Calculated properties

With HSE06 ΔSCF on r2SCAN+rVV10 geometries, we obtain for a Cl atom (in CH3Cl2Si; bonded to Si; accepting an H bond from O) of reacted SiMeCl3 (split into CH3Cl2Si (on Hf and O) and Cl (on Hf)) on surface-hydroxylated m-HfO2(-111) (2.3 OH_t and 2.3 OH_br per nm²) (coverage = 0.76/nm2) (remark: its lab check passed, but had no case like this; other products may be lower) a Cl 2p3/2 binding energy (referenced to the vacuum level of the adsorbate-free surface, calibrated to one measured line) of 205.19 eV.